First-principles data

LaYAl2O6 (space group I-42m) by HSE06@PBE -> calculated E_gap 5.42 eV